Crystal & System & Functional & Remark & Result \\
\hline
an adlayer of atomic F on Co/Si-terminated CoSi2(110) & 1.21 nm² cell & optB88-vdW//rev-vdW-DF2 & not checked against measurements; the surface itself rearranges; may be far too high, as forms that rebuild the surface were set aside & average formation energy per adsorbate at a coverage of 14.8 nm⁻², relative to gas-phase F$_{2}$ -3.70 eV; average formation energy per adsorbate at a coverage of 16.5 nm⁻², relative to gas-phase F$_{2}$ -3.64 eV; average formation energy per adsorbate at a coverage of 17.3 nm⁻², relative to gas-phase F$_{2}$ -3.51 eV \\
adsorbed layer of fluorine atoms on the Si termination of C49-TiSi$_{2}$(021) (lattice constants a < c < b) & cell cross-section 1.36 nm^2 & optB88-vdW//rev-vdW-DF2 & not checked against measurements; the surface itself rearranges & average formation energy per adsorbate at a coverage of 9.6 nm⁻², relative to gas-phase F$_{2}$ -4.08 eV; average formation energy per adsorbate at a coverage of 11.1 nm⁻², relative to gas-phase F$_{2}$ -4.09 eV \\
surface-bound NH$_{2}$ on the (10-11) facet of ruthenium & cell cross-section 0.93 nm^2 & RPBE//rev-vdW-DF2 & - & adlayer formation energy per adsorbate at 15.1/nm², with gaseous NH$_{3}$ and H$_{2}$ as reference states 0.70 eV \\
surface-bound (CH$_{3}$)$_{3}$CN on the (321) facet of molybdenum & cell cross-section 1.67 nm^2 & optB88-vdW//rev-vdW-DF2 & not checked against measurements; a forced packing, past saturation & average formation energy ΔE$_{form}$ per adsorbed species at 4.8 adsorbates/nm², with gaseous CH$_{4}$, NH$_{3}$ and H$_{2}$ as references 1.62 eV; average formation energy ΔE$_{form}$ per adsorbed species at 5.4 adsorbates/nm², with gaseous CH$_{4}$, NH$_{3}$ and H$_{2}$ as references 2.12 eV \\
an adlayer of atomic P on Ni/Si-terminated NiSi(111) & 1.16 nm² cell & RPBE//rev-vdW-DF2 & not checked against measurements & adlayer formation energy per adsorbate at 0.9/nm², with gaseous PH$_{3}$ and H$_{2}$ as reference states -0.88 eV; adlayer formation energy per adsorbate at 2.6/nm², with gaseous PH$_{3}$ and H$_{2}$ as reference states -0.85 eV; adlayer formation energy per adsorbate at 5.2/nm², with gaseous PH$_{3}$ and H$_{2}$ as reference states -0.61 eV; adlayer formation energy per adsorbate at 7.8/nm², with gaseous PH$_{3}$ and H$_{2}$ as reference states -0.42 eV; adlayer formation energy per adsorbate at 10.4/nm², with gaseous PH$_{3}$ and H$_{2}$ as reference states -0.24 eV; adlayer formation energy per adsorbate at 13.0/nm², with gaseous PH$_{3}$ and H$_{2}$ as reference states -0.13 eV \\
atomic B adlayer on Rh(211) & cell cross-section 1.07 nm^2 & RPBE//rev-vdW-DF2 & the surface itself rearranges & adlayer formation energy per adsorbate at 3.7/nm², with gaseous BH$_{3}$ and H$_{2}$ as reference states -1.75 eV; adlayer formation energy per adsorbate at 9.4/nm², with gaseous BH$_{3}$ and H$_{2}$ as reference states -1.69 eV; adlayer formation energy per adsorbate at 10.3/nm², with gaseous BH$_{3}$ and H$_{2}$ as reference states -1.67 eV; adlayer formation energy per adsorbate at 16.9/nm², with gaseous BH$_{3}$ and H$_{2}$ as reference states -1.39 eV; adlayer formation energy per adsorbate at 20.6/nm², with gaseous BH$_{3}$ and H$_{2}$ as reference states -1.30 eV; adlayer formation energy per adsorbate at 22.5/nm², with gaseous BH$_{3}$ and H$_{2}$ as reference states -1.28 eV \\